Calculated properties

r²SCAN+rVV10 run on OH-covered amorphous HfO2 (6.7 nm⁻²) at a HF coverage of 6.7 nm⁻², surface area of 1.20 nm² per cell (remark: a rebuilt layer, which a real surface needn't reach; one patch of a glass that a learned potential made) finished: valence band maximum of the slab relative to vacuum = -6.66 eV, E_LUMO − E_vac of the slab = -2.21 eV
HSE06//r²SCAN+rVV10 run on HCl-modified hydroxylated α-cristobalite SiO2(101), starting from 4.9 single silanols per nm² and adsorbing 4.9 HCl per nm², surface area of 1.63 nm² per cell finished: valence band maximum of the slab relative to vacuum = -8.53 eV, E_LUMO − E_vac of the slab = -1.96 eV
r²SCAN+rVV10 run on amorphous Si3N4 with 4.3 NH2 and 4.3 NH per nm², full inhibitor layer of acetic acid (bound by AcOH + NH2* → C2H3O2* + NH3), 1.16 nm² cell, 4.3 molecules per nm² (remark: one patch of a glass that a learned potential made; the slab has a lower form) finished: highest occupied level of the slab relative to vacuum = -5.24 eV, E_CBM − E_vac of the slab = -1.26 eV
r²SCAN+rVV10 run on hydrogen-passivated Si0.5Ge0.5(100)-2×1 surface with a single H bonded to every dimer atom, etch step (*Ge)(*GeH)(*Si)Si(OH) + H2O(g) → (*GeH)(*Si)Si(OH)2 + *GeH (H2O breaking the Si-Ge back bond), initial d(Si–O) = 1.66 Å, d(Si–Si) = 2.36 Å, d(Si–Ge) = 2.40 and 2.47 Å at the reacting Si, 2.40 Å bond cleaved, 1.22 nm² supercell (remark: its k-points omit Γ, so the gap may be too wide; one random arrangement of the alloy) finished: E_HOMO − E_vac of the slab before reaction = -4.92 eV, lowest unoccupied level of the slab relative to the vacuum level before reaction = -3.29 eV
r²SCAN+rVV10 run on 4H-SiC(0001), with one H on each top Si atom, reaction Si-H* + Si2Cl6 → Si-Si(SiCl3)Cl2* + HCl (ligand exchange on a hydrogen-ended surface; SiCl3 = trichlorosilyl), 0.98 nm² cell (remark: on the hexagonally stacked one of this polytype's two terraces) finished: E_HOMO − E_vac of the slab before the reaction step = -6.13 eV, slab LUMO energy relative to vacuum before the reaction step = -3.29 eV, change in the supercell dipole moment along the outward surface normal from the pre-reaction surface to the TS = -0.39 e Å, net Hirshfeld charge on the reacting H centre at the saddle point = -0.02 e
r²SCAN+rVV10 run on Ge(111) with a monolayer of H (one on each outermost Ge atom), etch step (*Ge)GeF3 + HF(g) → *GeH + GeF4(g) (HF breaking the last Ge-Ge back bond; once the site has reacted with 2 HF), simulation cell of 1.25 nm² (remark: its k-points omit Γ, so the gap may be too wide) finished: E_HOMO − E_vac of the slab before reaction = -5.44 eV, lowest unoccupied level of the slab relative to the vacuum level before reaction = -3.98 eV
r²SCAN+rVV10 run on H-terminated Si(100)-(2×1) with one H per dimer atom, reaction Si-H* + SiH3(NSi2H6) → Si-SiH3* + disilazane (ligand exchange on a hydrogen-ended surface), in-plane supercell area of 1.18 nm² (remark: its k-points omit Γ, so the gap may be too wide) finished: E_HOMO − E_vac of the slab before the reaction step = -5.25 eV, slab LUMO energy relative to vacuum before the reaction step = -3.56 eV, highest occupied level of the slab relative to the vacuum level after the reaction and removal of any gaseous product = -5.27 eV
r²SCAN+rVV10 run on a-Al2O3 with a surface OH coverage of 7.2 per nm², full inhibitor layer of 1,3-dimethylimidazol-2-ylidene (bound by IMe → IMe*), A = 1.11 nm², θ = 0.9 molecules nm⁻² (remark: one more molecule would fit; one patch of a glass that a learned potential made; the slab has a lower form) finished: highest occupied level of the slab relative to vacuum = -5.45 eV, E_CBM − E_vac of the slab = -0.83 eV
r²SCAN+rVV10 run on bare anatase TiO2(101), etch step ClF3(g) → ClF2 (on 1 O) + F (on 1 Ti) (ClF3 breaking its Cl-F bond), 1.16 nm² cell finished: E_HOMO − E_vac of the slab before reaction = -7.85 eV, lowest unoccupied level of the slab relative to the vacuum level before reaction = -4.97 eV, change in the slab's outward dipole per simulation cell from the unreacted surface to the products before desorption = -0.33 e Å
r²SCAN+rVV10 run on hydrogen-terminated Si(001)-2×1 surface, neutral Bi atom on Si's site, in-plane supercell area of 2.36 nm² (remark: its k-points omit Γ, so the gap may be too wide) finished: highest occupied level of the slab (with Bi in the fourth atomic layer (between the dimer rows), relative to vacuum) = -3.73 eV, lowest unoccupied level of the slab (with Bi in the fourth atomic layer (between the dimer rows), relative to vacuum) = -3.63 eV
r²SCAN+rVV10 run on slab of AlN(10-10) with one OH adsorbed at each top-layer Al site and one H at each top-layer N site, etch step *Al + *OH + HF(g) → *Al-F + H2O(g) (HF turning OH into H2O), simulation cell of 0.93 nm² (remark: the surface is metastable, as it has a lower form) finished: E_HOMO − E_vac of the slab before reaction = -6.95 eV, lowest unoccupied level of the slab relative to the vacuum level before reaction = -1.85 eV, Δμ_z per cell (TS − initial surface, z pointing out of the surface) = 0.06 e Å
HSE06//r²SCAN+rVV10 run on initially bare bixbyite In2O3(111), after adsorbing 1.7 HCl per nm², 1.78 nm² cell finished: valence band maximum of the slab relative to vacuum = -7.17 eV, E_LUMO − E_vac of the slab = -4.73 eV
HSE06//r²SCAN+rVV10 run on HF-exposed hydroxylated m-ZrO2(-111) (starting surface 4.5 bridging OH/nm², HF uptake 6.0 per nm²), surface area of 1.33 nm² per cell (remark: a rebuilt layer, which a real surface needn't reach) finished: valence band maximum of the slab relative to vacuum = -7.54 eV, E_LUMO − E_vac of the slab = -2.07 eV
r²SCAN+rVV10 run on bare AlAs (110) surface, reaction InCl(g) → InCl* (adsorption of a growth species), in-plane supercell area of 1.36 nm² (remark: its k-points omit Γ, so the gap may be too wide) finished: highest occupied level of the slab (before adsorption, relative to vacuum) = -5.81 eV, lowest unoccupied level of the slab (before adsorption, relative to vacuum) = -3.96 eV, highest occupied level of the slab (with the molecule adsorbed, relative to vacuum) = -5.60 eV, lowest unoccupied level of the slab (with the molecule adsorbed, relative to vacuum) = -3.79 eV